Simulation summary

formula  space group  case  experiment  method  remark  result
cubic TaN  -  -  -  SCAN  -  electronic density of states near the Fermi level (within about 0.2 eV) 0.393 states/eV per atom; average vF 10.06 10⁵ m/s
Sr2Hg4CdIn  R-3m  -0.8% uniaxial strain along [1-100]  -  vdW-DF-cx  -  electronic density of states near the Fermi level (within about 0.2 eV) 0.388 states/eV per atom; energy relative to the unstrained structure 0.170 meV per atom; σ (uniaxial, tension positive) -0.372 GPa
cubic antiperovskite MgCNi3  -  -0.8% (001) biaxial strain  -  GGA-PBEsol  -  electronic density of states near the Fermi level (within about 0.2 eV) 0.853 states/eV per atom; energy relative to the unstrained structure 1.712 meV per atom; ⟨σ∥⟩ (tension positive) -3.262 GPa
ordered In0.5Ga0.5Se0.25Te0.75  Pmm2  [001], [100] shear strain component = +3%  -  GGA-PBEsol  -  electronic density of states near the Fermi level (within about 0.2 eV) 0.406 states/eV per atom; energy relative to the unstrained structure 2.357 meV per atom; σ_shear 1.037 GPa
FePdNi  Imm2  -  -  WC  -  electronic density of states near the Fermi level (within about 0.2 eV) 0.717 states/eV per atom; average vF 3.780 10⁵ m/s; spin polarization P close to the Fermi level -55.91 %; maximum spin magnetic moment on a single atom 2.872 μB
TiNbO4  P-4m2  -  -  WC  -  electronic density of states near the Fermi level (within about 0.2 eV) 0.704 states/eV per atom; spin polarization P close to the Fermi level 83.84 %; maximum spin magnetic moment on a single atom 0.358 μB
Ti2CoAl3  P4mm  at a pressure of 7.5 GPa  -  GGA-PBEsol  -  electronic density of states near the Fermi level (within about 0.2 eV) 0.736 states/eV per atom
Zr2CSi  Pmmn  -  -  vdW-DF  -  electronic density of states near the Fermi level (within about 0.2 eV) 0.281 states/eV per atom
Ti2NiAl5  P2  -  -  GGA-PBEsol  -  electronic density of states near the Fermi level (within about 0.2 eV) 0.612 states/eV per atom
HfPtS2Te2  -  two-dimensional (2D) nanosheet, uniaxial ε = +0.75% along the shortest lattice translation  -  GGA-PBE  doubtful  electronic density of states near the Fermi level (within about 0.2 eV) 0.284 states/eV per atom
FeNi  P3m1  in the RuNi lattice  unstrained Fe0.5Ni0.5 (alloy, Fm-3m): ordered moment 2.6 μB (for Fe, neutron diffraction and magnetometry)  GGA-PBE  -  electronic density of states near the Fermi level (within about 0.2 eV) 1.174 states/eV per atom; spin polarization P close to the Fermi level -70.40 %; maximum spin magnetic moment on a single atom 2.697 μB; direction-averaged Drude plasma frequency 5.320 eV; unscreened plasma energy in the basal plane 5.616 eV; Drude ħω_p (c-axis component) 4.670 eV
TaCo  Pm-3m  -  -  DFT-LDA  not the ground state  electronic density of states near the Fermi level (within about 0.2 eV) 1.461 states/eV per atom; average vF 3.730 10⁵ m/s; maximum spin magnetic moment on a single atom 0.000 μB